{"formula": "a free-standing (101) film of 6 cation layers cut from tetragonal (P42/nmc) ZrO2", "case": "indexed on a 3.6 × 3.6 × 5.2 Å cell, bare, doped with 1 Ta for Zr and 1 N for O per 45 Å² cell, dopants in the second cation layer", "xc": "r²SCAN+rVV10", "remark": "not checked against measurements", "mean effective co-ordination number of tantalum": 6.1, "average Ta–ligand distance in the first coordination shell [angstrom]": 2.032, "mean Ta Bader charge [e]": 2.92, "mean number of cations bound to N": 4, "average N–ligand distance in the first coordination shell [angstrom]": 2.140, "mean N Bader charge [e]": -1.62}